Task: estimate the hybrid DFT (HSE06) result for In on Ga's site next to a vacancy of N in wurtzite GaN (P63mc) (charge 0, spin 1/2, about Cs symmetry, nucleus: Ga with 3 N at 1.93 to 1.97 Å, 3.32 Å from the atom with the most spin, mean of 2 alike) (remark: the isotropic part lacks core polarization).
Answer: smallest-magnitude principal value of the ⁶⁹Ga hyperfine tensor 543 MHz, ⁶⁹Ga principal hyperfine coupling constant (second largest in magnitude) 543 MHz and gallium-69 hyperfine parameter along the principal axis of strongest coupling 622 MHz

Task: estimate the RPBE result for a Si dangling bond (backed by three O) near the interface of SiO2 on Si0.75Ge0.25(001) strained to Si (3.6 Å into the amorphous SiO2 from interface 2, total charge 0, reaction: Si• + H2O → Si-OH + H) (remark: one path at one site in one model; the bonds that change differ from those named; the released atom ends up bonded, not free; more than one step, with one saddle converged; not checked against measurements).
Answer: reverse activation energy 1.71 eV

Q: What does DD-PBE0 on HSE06 geometries give for N on O's site next to N on O's site in rutile SnO2 (P42/mnm) (charge +2, spin 1, about C1 symmetry, nucleus: Sn with 5 O at 2.01 to 2.08 Å and 1 N at 2.24 Å, 2.93 Å from the atom with the most spin)?
A: The N↑ − N↓ in the atom's Voronoi cell is 0.041 electrons.

Task: estimate the r2SCAN+rVV10 result for the reaction O-H* + Sn(iPr)(NMe2)3 → O-Sn(iPr)(NMe2)2* + HNMe2 (first ligand exchange) on a-InGaZnO4 surface with an areal OH density of 6.9 × 10¹⁴ cm⁻² (cell area 1.16 nm²) (remark: this method missed its lab check on barriers; a barrierless path may exist; one patch of a glass that a learned potential made).
Answer: ΔE‡ relative to the adsorbed reactants 0.13 eV, transition-state energy relative to the separated reactants -1.58 eV, reverse activation energy relative to the adsorbed products 0.78 eV and overall kinetic barrier (largest E_later − E_earlier over all pairs of states, counting desorption) 0.57 eV

Task: estimate the PW6B95-D3(BJ)//ωB97X-D3(BJ) result for the exit-channel complex of the gas-phase Pt(CH3)2(CO)2 + O → Pt(CH2)(CH3)(CO)2 + OH abstraction (multiplicity = 3) (remark: not checked against measurements).
Answer: H − H(separated reactants) at 298 K -56.0 kJ mol⁻¹

Q: What does HSE06 ΔSCF on r2SCAN+rVV10 geometries give for a surface Al atom (bonded to 3 N, and to Si of the adsorbate; 0.1 Å above the adsorbate-free surface's top heavy atom) beside the adsorbed product of the step Si2Cl6 → SiCl3* + SiCl3* (SiCl3 = trichlorosilyl) on clean AlN(10-10) surface (coverage 1.08 × 10¹⁴ cm⁻²) (remark: its lab check passed, but had no case like this; its calibration, in a metal, may not carry over; the product may have lower forms)?
A: The BE(Al 2p3/2) relative to E_vac of the surface prior to adsorption (single-line experimental calibration) is 78.74 eV.

Q: What does r2SCAN ΔSCF on r2SCAN+rVV10 geometries give for an O atom (bonded to O, and to Si of the surface; O-O 1.51 Å, O-surface Si 1.76 Å) of intact adsorbed O2 on Cl:Si0.5Ge0.5(100)-(2×1) with both atoms of every dimer singly Cl-terminated (coverage 0.82 × 10¹⁴ cm⁻²) (remark: not checked against measurements; one random arrangement of the alloy; at best metastable, as a reacted form is lower; a bond of the surface opens; less sure, as electrons probably drifted into a level that the hole pulls down)?
A: The O 1s binding energy shift relative to O bonded to 2 H in gas-phase H2O is -2.98 eV and the electronic relaxation part of the oxygen 1s XPS shift, referenced to O attached to 2 H in H2O vapour is -5.47 eV.

Task: estimate the r2SCAN+rVV10 result for a free-standing (011) film of 8 cation layers cut from polar orthorhombic (Pca21) ZrO2 (polar axis c, with 1 × (O added as a peroxide) on each face per 38 Å² cell, faces named by its polarization as cut) (remark: not checked against measurements; the film left that phase as it relaxed, and what it became depends on the search; the bare film is only metastable).
Answer: E_ads per O bound as peroxide (vs. bare film + O2, negative if favorable) -0.793 eV

Q: What does rev-vdW-DF2 give for an ordered monolayer of the amine C10H6F17N (R-NH2 → RNH2*, R = 1H,1H,2H,2H-perfluorodecyl) on pristine MgO(100) (3.25 molecules/nm², 2 per cell) (remark: this kind of calculation missed its lab check; such changes were mostly too negative)?
A: The change in work function after coating, taken as the vacuum-level step with band bending neglected is -0.80 eV.

Q: What does hybrid DFT (HSE06) give for lithium on the gallium site in α-gallium(III) oxide (each chemical potential set to the energy per atom of the pure element) (remark: not checked against measurements)?
A: The defect formation enthalpy with the Fermi energy at midgap is 2.51 eV, the favoured charge state with the Fermi energy at the middle of the band gap is -2 e, the defect formation energy ΔHD,q (q = +3, EF = EV) is 2.15 eV, the defect formation energy ΔHD,q (q = 0, EF = EV) is 4.26 eV and the defect formation energy ΔHD,q (q = -2, EF = EV) is 7.15 eV.

Q: What does PBEsol (partly with r2SCAN force constants) + T-matrix and Boltzmann transport give for interstitial Cr in zinc-blende GaAs (F-43m) (charge +1, 5 unpaired electrons, no free-carrier scattering) (remark: the same calculation in r2SCAN missed its lab check on dopants that give free carriers; the defect's scattering is probably a little low; leaves out scattering by the defect's spin or reorientation)?
A: The critical defect density nc for a 10% loss of lattice thermal conductivity (LTC) at 300 K is 9.7e+18 per cm³ and the critical defect density nc for a 50% loss of lattice thermal conductivity (LTC) at 300 K is 1.9e+20 per cm³.

Task: estimate the r2SCAN with a full core hole result for an O atom (neighbours Ga at 2.00 Å (which has 6 O), In at 2.14 Å (6 O), In at 2.19 Å (6 O), In at 2.25 Å (5 O)) in In-Ga-Zn oxide (amorphous, 5:1:3 metal atomic ratio) (no defects, quench #6, broadening = 1 eV, energy calibrated to expt. ZnO peak) (remark: such values missed their lab check; a learned potential made the glass).
Answer: O K-edge XANES onset energy at σ = 0.25 Mb 531.85 eV, normalized first moment of the O K-edge XAS spectrum over 528–548 eV 538.67 eV, position of the 1st of 3 absorption peaks at the O K edge 533.4 eV, O K-edge absorption peak energy (2nd of 3 peaks) 538.2 eV and E_peak (O K-edge absorption, peak 3 of 3) 540.7 eV

Task: estimate the LC-ωPBE-D3(BJ)/SMD//B3LYP-D4 result for the aqueous conversion of H3PO4 and SiF2(OH)(CH2SiH3) into SiH3(CH3) and SiF2(OH)(OP(O)(OH)2) (1 M in pure H2O, no dissociation, no explicit solvent waters) (remark: checked against only a few measurements).
Answer: Gibbs free energy change for the reaction at 25 °C -62.5 kJ mol⁻¹

Task: estimate the PBEsol on HSE06 geometries result for an O vacancy (charge +2; 2.9 Å into the amorphous Al2O3 from the interface at the Si face (0001) of 4H-SiC; nearest its centre are Al at 2.2 Å, O at 2.3 Å and Al at 2.4 Å) in a stack of 4H-SiC(0001)/Al2O3 interface structure (remark: atoms' shifts narrowly missed their lab check; one small model of the interface; includes a wider rearrangement of the stack; atoms move off their sites).
Answer: initial-state contribution to the defect-induced Al 2p binding-energy shift of an atom 2.2 Å from the defect's center 0.18 eV, initial-state contribution to the defect-induced O 1s binding-energy shift of an atom 2.3 Å from the defect's center -0.17 eV, initial-state contribution to the defect-induced Al 2p binding-energy shift of an atom 2.4 Å from the defect's center 0.10 eV, initial-state contribution to the defect-induced O 1s binding-energy shift of an atom 2.4 Å from the defect's center 0.72 eV, initial-state contribution to the defect-induced O 1s binding-energy shift of an atom 2.5 Å from the defect's center 0.49 eV and initial-state contribution to the defect-induced O 1s binding-energy shift of an atom 2.6 Å from the defect's center -0.53 eV

Task: estimate the G0W0 from r2SCAN + r2SCAN relaxation energies result for a nickel interstitial in YAG (YAG) (remark: a lower state may be missing; less sure for a partly filled d or f shell; an unsure finite-size correction; the carriers may be the host's own; a charge may not be stable; the host's gap may be too narrow; not converged with the cell's size; not checked against measurements).
Answer: (+4/+3) transition level above the valence band 0.69 eV

Q: What does HISS give for H_i near the interfaces of Hf0.5Zr0.5O2 with a SiO2 interlayer on Si(001) (0.7 Å into the amorphous SiO2 from interface 2, the first interface of SiO2 with Hf0.5Zr0.5O2, bonded to 1 O at charge +1, bonded to 1 Hf + 1 Zr at charge -1, Fermi level at the VBM of Si, against H2 molecules) (remark: one site in one model; not checked against measurements)?
A: The defect formation energy E_f for q = +1 is -0.46 eV.

Task: estimate the TASK on r2SCAN geometries result for Ge (Fd-3m) with V on 3.12% of the Ge sites (1.4×10²¹ cm⁻³) (periodic array of neutral dopants, at the undoped r2SCAN lattice, no spin-orbit coupling, conduction band edge taken at L) (remark: not checked against measurements; the valence band edge is ill-defined).
Answer: band centre of the majority-spin V d states in the conduction band above the VBM 0.970 eV, bottom of the majority-spin vanadium d band within the conduction band above the valence-band edge 0.59 eV, upper edge of the majority-spin V d band in the conduction band, above the VBM 1.41 eV, filling fraction of the majority-spin V d state in the conduction band 0.0 % and V character of the majority spin V d-derived conduction-band level 54 %

Task: estimate the r2SCAN+rVV10 on rev-vdW-DF2 geometries result for an ordered monolayer of the amine C8H19N (R-NH2 → RNH2*, R = octyl) on bare Ti(0001) surface (5.39 molecules/nm², 2 per cell) (remark: not checked against measurements; r2SCAN+rVV10's magnetism here may be an artefact; without spin, though the layer may be magnetic).
Answer: per-molecule reaction energy ΔEr (from the uncoated surface and gaseous reactant, ΔEr < 0 favorable) -1.63 eV

Task: estimate the DD-RSH-CAM result for a manganese interstitial in cristobalite-like germanium diselenide (I-42d) (remark: a lower state may be missing; less sure for a partly filled d or f shell; this method missed its lab check).
Answer: (+2/0) transition level above the valence band 1.70 eV, (+2/0) transition level below the conduction band 1.15 eV, (0/-2) transition level above the valence band 2.35 eV and (0/-2) transition level below the conduction band 0.50 eV

Task: estimate the DFT (PBEsol) result for migration of the gold interstitial in c-boron nitride (path: the lowest for long-range travel, charge +1) (remark: not checked against measurements).
Answer: migration barrier 3.67 eV, migration volume (positive if pressure raises the barrier) 2.6 Å³, biaxial strain sensitivity of the activation energy for migration, (001) plane, tension positive, signed minimum over orientations -119 meV/%, strain derivative of the migration barrier for biaxial strain in the (001) plane (tensile positive), maximum over orientations -64 meV/%, smallest signed change in migration barrier per unit tensile strain over all orientations, uniaxial stress along [110] -291 meV/% and max. dE_m/dε over orientations (uniaxial stress ∥ [110], tensile ε > 0) 226 meV/%

Q: What does r2SCAN+rVV10 give for a single Pd atom adsorbed at an A-type, square-microfaceted step of Pt(111) (remark: this method missed its lab check on metal adatoms; the slab's magnetism may be an artefact)?
A: The energy change on adsorbing a free atom at the step's foot (negative if bound) is -4.457 eV.

Task: estimate the DFT (r2SCAN) result for an O atom (bonded to 2 In and 1 Ga; 3.28 Å from the defect) at an O vacancy holding two H (charge 0; as two H on metals; the missing O was bonded to 2 In and 1 Ga; nearest metals Ga at 1.9 Å, In at 2.0 Å, In at 2.1 Å, In at 3.4 Å and In at 3.8 Å) in a-InGaO (In:Ga = 2:1) (remark: not checked against measurements; a learned potential made the glass; the structure isn't a minimum in HSE06; includes a lasting rearrangement of the glass; with the core hole its sign may differ).
Answer: initial-state O 1s core-level binding energy shift relative to the O average in the defect-free film 0.04 eV and initial-state O 1s core-level binding energy shift relative to the same atom in the defect-free structure 0.08 eV

Q: What does RPBE//r2SCAN+rVV10 give for the reaction S-H* + AlMe3 → S-AlMe2* + CH4 (first ligand exchange) on sphalerite-type ZnS(110) carrying one H2S per surface Zn atom, one in three dissociated to SH and H (1.22 nm² supercell) (remark: not checked against measurements; the reference surface relaxed to a lower form)?
A: The precursor-state adsorption energy before reaction (negative = bound) is -0.10 eV, the reaction energy ΔE, separated reactants → separated products is -1.91 eV, the reaction energy from separated reactants to adsorbed products, before desorption is -1.80 eV and the desorption energy of the gaseous product is -0.12 eV.

Task: estimate the r2SCAN with semicore states result for an O atom (bonded to 2 In and 1 Zn at 1.87 to 2.15 Å) in In-Ga-Zn oxide (amorphous, 1:1:2 metal atomic ratio) (defect-free, melt-quenched sample 7) (remark: such values missed their lab check; a learned potential made the glass).
Answer: ¹⁷O quadrupolar coupling constant C_Q 3.98 MHz